First-principles data

Q: What does DFT-PBEsol give for ordered Na0.2Li0.8H (I4/m)?
A: The atomic volume is 9.1 Å³/atom.